First-principles data

When rhombohedral SnZrCl6 [R-3, rhombohedral] (uniaxial ε_[0001] = +1.6%, ε⊥ = 0) is calculated with HSE06, the calculated direct band gap is 3.402 eV, the strain energy is 0.622 meV atom⁻¹ and the σ_uniaxial (tensile > 0) is 0.423 GPa.